Simulation summary

r2SCAN+rVV10 gives TiCl4 on W(110) with one threefold-hollow O per two surface W atoms in a (2×1) arrangement (coverage 0.88 per nm², intact) (remark: partly dissociated, with a bond stretched by over 18%; at best metastable, as a reacted form is lower in r2SCAN+rVV10) a shortest bond from adsorbate Cl to surface W of 2.61 Å, a shortest bond from adsorbate Ti to surface O of 2.06 Å and a largest change in Ti-Cl bond length on adsorption of 0.494 Å.